Calculated properties

gas-phase activation of Si2H6 by Ru(tmm)(CO)2 leading to the oxidative addition product Ru(SiH3)2(tmm)(CO)2, tmm: trimethylenemethane by ωB97M-V//ωB97X-D3(BJ) (remark: this method missed its lab check on transition metals' reaction enthalpies; the bond is only partly broken in the product) → reaction enthalpy at 298 K -140.7 kJ/mol, Gibbs energy of reaction at 100 °C and 1 bar -71.8 kJ/mol, Gibbs energy of reaction at 200 °C and 1 bar -53.1 kJ/mol, Gibbs energy of reaction at 300 °C and 1 bar -34.4 kJ/mol, Gibbs energy of reaction at 400 °C and 1 bar -15.9 kJ/mol
gas-phase reaction CH3NHCHCH2 → CH3NH2 + C2H2 by r2SCAN-D4//PBE0-D3(BJ) (remark: not checked against measurements) → reaction enthalpy at 298 K 180.0 kJ/mol